Calculated properties

r2SCAN+rVV10//rev-vdW-DF2 run on surface reaction Rh(cyclo[CH2CH2CHCHCH2CHCHCH])_ads → Rh_ads + cyclo[CH2CH2CHCHCH2CHCHCH]_ads on Rh(111) (remark: this method puts whole depositions too far uphill; the slab's lower magnetic state isn't used) finished: reaction energy at infinite separation of the adsorbed species = -0.02 eV
r2SCAN+rVV10//rev-vdW-DF2 run on dissociation of adsorbed CH2C(O)CHNCH into adsorbed CH2C(O)CHNC and H on Cu(111) (remark: not checked against measurements) finished: reaction energy at infinite separation of the adsorbed species = -0.04 eV
rev-vdW-DF2//r2SCAN+rVV10 run on bare cobalt(0001), reaction [C2H3O2]* + HfCl4 → Cl* + [C2H3O2]HfCl3* at a full inhibitor layer of acetic acid (bound by AcOH → C2H3O2* + ½ H2; 6.8 per nm²), 1.47 nm² cell (remark: not checked against measurements) finished: energy of the adsorbed products relative to the separated reactants = -1.08 eV
rev-vdW-DF2//r2SCAN+rVV10 run on Re(0001) + 1.0 Cl nm⁻² (terrace), etch step *ReCl4 + *Cl → ReCl5(g) (the Re is an adatom, and takes Cl from the terrace), 1.05 nm² cell (remark: not checked against measurements; the open-shell product is less sure) finished: ΔE_rxn including desorption of the products = 5.93 eV
rev-vdW-DF2//r2SCAN+rVV10 run on Ru(0001) with 4.0 F per nm² on its terrace, etch step *RuO3 + *F → RuO3F(g) (the Ru is an adatom, and takes F from the terrace), 1.01 nm² cell (remark: not checked against measurements; other bonds change too; the open-shell product is less sure) finished: ΔE_rxn including desorption of the products = 5.36 eV, E_des of the product from its lowest-energy adsorbed state found = 4.92 eV
r2SCAN+rVV10//rev-vdW-DF2 run on the reaction Al(N(CH3)2)2* + IrCl(CO)3* → Al(N(CH3)2)2Cl* + Ir(CO)3* on Al/Ir-terminated IrAl(110) (remark: this method puts whole depositions too far uphill) finished: reaction energy at infinite separation of the adsorbed species = -0.75 eV
RPBE//rev-vdW-DF2 run on the reaction MoO2I2* → MoOI2* + O* on Si-terminated Mo3Si(110) (remark: this method puts whole depositions too far uphill) finished: reaction energy at infinite separation of the adsorbed species = -0.04 eV
HSE06-D3(BJ)//r2SCAN+rVV10 run on 2×1-reconstructed Si0.5Ge0.5(100) surface, one F per dimer atom, etch step (*Si)SiF3 + *Ge-F → *Si + *Ge + SiF4(g) (SiF4 leaving, with a neighbour's F; once the site has reacted with 2 F2), at a site where one Si atom starts bonded to F at 1.56, F at 1.59, F at 1.60, Si at 2.34 Å, 1.22 nm² cell (remark: not checked against measurements; one random arrangement of the alloy) finished: ΔE of reaction to fully separated products, at the best site located = 0.01 eV, energy of reaction to the adsorbed products, desorption energy not included = -0.28 eV
optB88-vdW//rev-vdW-DF2 run on surface reaction CH4(a) → CH3(a) + H(a) on the Si termination of hexagonal MoSi2(10-11) (remark: not checked against measurements) finished: reaction energy at infinite separation of the adsorbed species = -0.26 eV
ωB97M-V//r2SCAN+rVV10 run on LaF3(0001) surface, ligand transfer F* + Sn(acac)2 → acac* + SnF(acac), which hands acac to a top La atom (originally bonded to 9 F), 1.33 nm² cell (remark: not checked against measurements; the ligand ends on another atom) finished: energy of reaction between the separated reactants and the separated products = -0.28 eV, desorption energy of the volatile product = 0.91 eV
RPBE//r2SCAN+rVV10 run on m-HfO2(-111) fluorinated to 18.3 F per nm², ligand transfer F* + Si(CH3)4 → CH3* + SiF(CH3)3, which hands CH3 to a top Hf atom (originally bonded to 5 F and 3 O), 1.31 nm² cell (remark: not checked against measurements; other bonds change too; the starting site has a lower form; the surface is metastable, as it has a lower form) finished: reaction energy from the separated reactants to the adsorbed products, before desorption = 2.15 eV
RPBE//r2SCAN+rVV10 run on bare W(110), reaction RuCpEt(CO)2 → Ru(C5H5)Et(CO)* + CO* (RuCpEt(CO)2 = dicarbonyl(cyclopentadienyl)(ethyl)ruthenium), 1.13 nm² cell (remark: not checked against measurements) finished: energy of the adsorbed products relative to the separated reactants = -1.96 eV
rev-vdW-DF2 run on CH2CCH2* + O* -> CH2CCH* + OH* on Mo (111) (remark: not checked against measurements) finished: reaction energy at infinite separation of the adsorbed species = -0.17 eV
optB88-vdW//rev-vdW-DF2 run on the reaction ScI3* + H* → ScI2* + HI* on Al/Sc-terminated Al3Sc(111) (remark: this method puts whole depositions too far uphill) finished: reaction energy at infinite separation of the adsorbed species = 2.53 eV
optB88-vdW//rev-vdW-DF2 run on reaction Al(Cp)* → Al* + (Cp)* on Al-terminated γ-TiAl(110) (remark: this method puts whole depositions too far uphill) finished: reaction energy at infinite separation of the adsorbed species = 0.81 eV
optB88-vdW//rev-vdW-DF2 run on decomposition of SiH2N(CH3)2* into N(CH3)2* + SiH2* on the Si-terminated (021) facet of TiSi2 in the C49 structure (cell axes a < c < b) (remark: not checked against measurements) finished: reaction energy at infinite separation of the adsorbed species = -0.32 eV
RPBE//r2SCAN+rVV10 run on Si(100)-(2×1) slab fully H-capped at the dimers, one H per dimer atom, etch step (*Ge)(*Si)(*SiH)SiH + HCl(g) → (*Ge)(*SiH)SiHCl + *SiH (HCl breaking the Si-Si back bond; Ge in place of one of the site's Si neighbours), 1.18 nm² cell (remark: not checked against measurements; other bonds change too) finished: reaction energy from the separated reactants to the product = 0.18 eV
optB88-vdW//rev-vdW-DF2 run on surface decomposition of CCN* to C2* + N* on the Si termination of TaSi2(10-12) (remark: not checked against measurements; the surface itself rearranges) finished: reaction energy at infinite separation of the adsorbed species = -0.38 eV
rev-vdW-DF2 run on surface decomposition of CH3CH* to CH3C* + H* on the Si termination of CoSi2(111) (remark: not checked against measurements) finished: reaction energy at infinite separation of the adsorbed species = 0.67 eV
r2SCAN+rVV10//rev-vdW-DF2 run on the reaction CCHCH2CHC* → CCHCHCHC* + H* on Ir(111) (remark: not checked against measurements) finished: reaction energy at infinite separation of the adsorbed species = 0.12 eV
RPBE//rev-vdW-DF2 run on surface reaction CH3NH2* → CH2NH2* + H* on the Ni-terminated δ-Ni2Si(100) surface (axes b < a < c) (remark: not checked against measurements) finished: reaction energy at infinite separation of the adsorbed species = 0.76 eV
HSE06-D3(BJ)//r2SCAN+rVV10 run on otherwise H-covered Si(001)-2×1, with one Sb atom just under the site, reaction Cl* + H* → HCl(g) (recombinative desorption) at the two atoms of one dimer (Si-Cl and Si-H), 2.36 nm² cell (remark: not checked against measurements) finished: overall reaction energy, products separated = 1.92 eV, E_rxn, adsorbed final state, no desorption = 1.77 eV, desorption energy of the gas-phase product = 0.15 eV
rev-vdW-DF2 run on the reaction Rh(acac)3* → Rh(acac)2* + acac* on Si-terminated MnP-type RhSi(011) (axes b < a < c), acac: acetylacetonate (remark: this method puts whole depositions too far uphill) finished: reaction energy at infinite separation of the adsorbed species = -3.26 eV
optB88-vdW//rev-vdW-DF2 run on surface decomposition of Al(CH3O)I2* to Al(CH3O)I* + I* on the Al termination of Al3Ta(110) (remark: this method puts whole depositions too far uphill) finished: reaction energy at infinite separation of the adsorbed species = 0.47 eV